reaction Ir(hfac)(CO)2* → Ir(CO)2* + hfac* on Ir(211) precovered with 7.7 NH per nm², 1.82 nm² cell, hfac: hexafluoroacetylacetonate by harmonic transition-state theory on rev-vdW-DF2 (remark: this method missed its lab check on clean surfaces' barriers; an adsorbed state may be short-lived; it may split as it lands; the barrier may be far too high, as the path may not begin at the reactant's lowest pose; DFT didn't follow the whole path; may be too fast, as any rise to the separated fragments isn't counted) => log10 of the forward rate constant in s⁻¹ (200 °C) 6.1, log10 of the forward rate constant in s⁻¹ (300 °C) 7.5, log10 of the forward rate constant in s⁻¹ (400 °C) 8.5
H transfer to the surface (SiH3CH3* → SiH2CH3* + H*) on the Si-terminated TaSi2(10-12) slab with a preadsorbed Cl layer of 9.2 atoms nm⁻², slab cell with a surface area of 1.53 nm² by harmonic transition-state theory on RPBE//rev-vdW-DF2 (remark: the surface itself rearranges; the layer has a lower arrangement that the search missed; the layer rearranges into a higher form than its reference, and a lower one may exist; may include a further rebuilding of the surface; the layer is metastable; the reactant is unbound in this method, so this means little) => log10 of the forward rate constant in s⁻¹ (200 °C) -9.4, log10 of the forward rate constant in s⁻¹ (300 °C) -6.0, log10 of the forward rate constant in s⁻¹ (400 °C) -3.6
the reaction SiH3N(CH3)2* → N(CH3)2* + SiH3* on Si-terminated PtSi(011) (axes b < a < c) precovered with 3.8 CH2CHCH2 per nm², 1.58 nm² cell by harmonic transition-state theory on RPBE//rev-vdW-DF2 (remark: may be too fast, as any rise to the separated fragments isn't counted; the reactant is unbound in this method, so this means little) => log10 of the forward rate constant in s⁻¹ (200 °C) -4.4, log10 of the forward rate constant in s⁻¹ (300 °C) -1.9, log10 of the forward rate constant in s⁻¹ (400 °C) -0.2
the reaction Al(N(CH3)2)2* + ZrBr4* → Al(N(CH3)2)2Br* + ZrBr3* on Al-terminated D023-ZrAl3(110) by harmonic transition-state theory on rev-vdW-DF2 (remark: this method missed its lab check on barriers) => log10 of the forward rate constant in s⁻¹ (200 °C, per site at unit coverages) 6.4, log10 of the forward rate constant in s⁻¹ (300 °C, per site at unit coverages) 7.5, log10 of the forward rate constant in s⁻¹ (400 °C, per site at unit coverages) 8.3, log10 of the backward rate constant in s⁻¹ (300 °C, per site at unit coverages) 10.6
the reaction CHCCCHCHO* → CHCCCHCO* + H* on Rh(100) by harmonic transition-state theory on RPBE//rev-vdW-DF2 => log10 of the forward rate constant in s⁻¹ (200 °C) 9.2, log10 of the forward rate constant in s⁻¹ (300 °C) 9.9, log10 of the forward rate constant in s⁻¹ (400 °C) 10.4, log10 of the backward rate constant in s⁻¹ (300 °C, per site at unit coverages) 6.0
loss of one H atom from adsorbed AlHI2 to the surface, forming AlI2* and H*, on Al-terminated NiAl(100) by harmonic transition-state theory on rev-vdW-DF2 (remark: this method missed its lab check on barriers) => log10 of the forward rate constant in s⁻¹ (200 °C) 9.3, log10 of the forward rate constant in s⁻¹ (300 °C) 9.9, log10 of the forward rate constant in s⁻¹ (400 °C) 10.3, log10 of the reaction probability per collision from the gas (300 °C) 0.0
WO2* → WO* + O* on Si-terminated tetragonal WSi2(112) with 12.1 O/nm² preadsorbed, slab cell with a surface area of 1.24 nm² by harmonic transition-state theory on r²SCAN+rVV10//rev-vdW-DF2 (remark: the same calculation in rev-vdW-DF2 missed its lab check on clean surfaces' barriers; the surface itself rearranges; the layer rearranges into a higher form than its reference, and a lower one may exist; an adsorbed state may be short-lived; may include a further rebuilding of the surface; no saddle, and the path may rise further) => log10 of the forward rate constant in s⁻¹ (200 °C) -7.0, log10 of the forward rate constant in s⁻¹ (300 °C) -3.6, log10 of the forward rate constant in s⁻¹ (400 °C) -1.3
Al(CH3)2Cl* → Al(CH3)Cl* + CH3* on I-precovered (5.2 nm⁻²) Al/Sc-terminated Al3Sc(111), slab cell with a surface area of 1.16 nm² by harmonic transition-state theory on rev-vdW-DF2 (remark: this method missed its lab check on clean surfaces' barriers; the layer rearranges into a higher form than its reference, and a lower one may exist; may be too fast, as any rise to the separated fragments isn't counted) => log10 of the forward rate constant in s⁻¹ (200 °C) 3.7, log10 of the forward rate constant in s⁻¹ (300 °C) 5.1, log10 of the forward rate constant in s⁻¹ (400 °C) 6.1
step Ru(acac)* → Ru(CH3C(O)CHC(CH2)O)* + H* on a Ru(10-11) slab, acac: acetylacetonate by harmonic transition-state theory on RPBE//rev-vdW-DF2 (remark: close to its periodic image, so may depend on the cell's size) => log10 of the forward rate constant in s⁻¹ (200 °C) 10.8, log10 of the forward rate constant in s⁻¹ (300 °C) 11.1, log10 of the forward rate constant in s⁻¹ (400 °C) 11.4
*NH3 → *NH2 + *H on CH2CHCH2*-precovered Mo(321), 2.7 CH2CHCH2* nm⁻², slab cell with a surface area of 1.11 nm² by harmonic transition-state theory on optB88-vdW//rev-vdW-DF2 (remark: the same calculation in rev-vdW-DF2 missed its lab check on clean surfaces' barriers) => log10 of the forward rate constant in s⁻¹ (200 °C) 5.7, log10 of the forward rate constant in s⁻¹ (300 °C) 6.8, log10 of the forward rate constant in s⁻¹ (400 °C) 7.6, log10 of the backward rate constant in s⁻¹ (300 °C, per site at unit coverages) -3.2
Si3H8* scission to SiH3SiHSiH3* + H* on Si-terminated CoSi2 (111) precovered by 3.4 C5H4Et (EtCp) nm⁻², slab cell with a surface area of 1.49 nm² by harmonic transition-state theory on optB88-vdW//rev-vdW-DF2 (remark: the same calculation in rev-vdW-DF2 missed its lab check on clean surfaces' barriers; the layer has a lower arrangement that the search missed) => log10 of the forward rate constant in s⁻¹ (200 °C) -9.8, log10 of the forward rate constant in s⁻¹ (300 °C) -6.3, log10 of the forward rate constant in s⁻¹ (400 °C) -3.8, log10 of the reaction probability per collision from the gas (300 °C, if the layer doesn't block it) -17.6
RhCl3(ad) → RhCl2(ad) + Cl(ad) on Al/Rh-terminated RhAl(110) precovered with C2H5 at 4.9 × 10¹⁴ cm⁻², slab cell with a surface area of 1.01 nm² by harmonic transition-state theory on RPBE//rev-vdW-DF2 (remark: the layer rearranges into a higher form than its reference, and a lower one may exist; may be too fast, as any rise to the separated fragments isn't counted; further bonds break past the saddle) => log10 of the forward rate constant in s⁻¹ (200 °C) 9.2, log10 of the forward rate constant in s⁻¹ (300 °C) 10.0, log10 of the forward rate constant in s⁻¹ (400 °C) 10.5, log10 of the reaction probability per collision from the gas (300 °C, if the layer doesn't block it) -1.1